crystal; symmetry; case; method; rise of the phonon-limited resistivity with temperature at 300 K in r2SCAN, with any correction for spin-orbit coupling [% per K]
Hf₂Pd₃Hg; P4mm; -; Ziman's formula (on r2SCAN's electron-phonon coupling, with PBEsol's spin-orbit correction); 0.348
Sc3SnSb2; Cmcm; spin-orbit: if heavy; Ziman's formula (on r2SCAN's electron-phonon coupling, with PBEsol's spin-orbit correction); 0.358
half-Heusler MgPdSb; F-43m; -; Ziman's formula (on r2SCAN's electron-phonon coupling, with PBEsol's spin-orbit correction); 0.355
HfTe; P4/nmm; -; Ziman's formula (on r2SCAN's electron-phonon coupling, with PBEsol's spin-orbit correction); 0.346
ScTe₄; P4/mcc; -; Ziman's formula (on r2SCAN's electron-phonon coupling, with PBEsol's spin-orbit correction); 0.346
PtPb₂; Fm3̄m; -; Ziman's formula (on r2SCAN's electron-phonon coupling, with PBEsol's spin-orbit correction); 0.339
InHf₄N₃; P6̄m2; spin-orbit: if heavy; Ziman's formula (on r2SCAN's electron-phonon coupling, with PBEsol's spin-orbit correction); 0.430
InZr₄Te₈; P3̄m1; spin-orbit: if heavy; Ziman's formula (on r2SCAN's electron-phonon coupling, with PBEsol's spin-orbit correction); 0.345